First-principles data

At the DFT (r2SCAN) level, Co at the Σ3 (111)[1-10] symmetric tilt grain boundary (coherent twin) in fcc Ir (substituting for Ir, 5.21 solute atoms per nm²) shows a minimum Co–Ir separation of 2.67 Å, a net Bader charge of the Co solute atom of 0.57 e, a normal expansion relative to the clean grain boundary of -0.09 Å and a magnetic moment of the Co solute of 1.97 μ_B.